DFT results

Compound, Case, Method, Remark, "Energy change of the surface reaction, each species adsorbed on its own [eV]"
reaction Ru(Me-amd)2(CO)2* → Ru(Me-amd)(CO)2* + Me-amd* on Ru(10-15), "Me-amd: N,N'-dimethylacetamidinate", r²SCAN+rVV10//rev-vdW-DF2, this method puts whole depositions too far uphill, -1.64
the reaction Mo(OH)Cl4* → MoOCl4* + H* on Mo(321), -, RPBE//rev-vdW-DF2, this method puts whole depositions too far uphill, -0.99